{"formula": "R-3c AlF3(01-12) on Im-3m Ta(110)", "xc": "r2SCAN+rVV10", "remark": "an idealized interface; this method failed its lab check", "static (relaxed-ion) inverse interfacial capacitance [m²/F]": -5.3, "interface contribution to EOT (relaxed ions) [Å]": -1.8}
{"formula": "tetragonal AlGaAs2 (100) [zincblende (110)] covered by cubic SiGe (110)", "xc": "r2SCAN+rVV10 with HSE06 band edges", "remark": "not checked against measurements", "VBO (film − the substrate) [eV]": 0.63, "CBO (film − the substrate) [eV]": -0.11}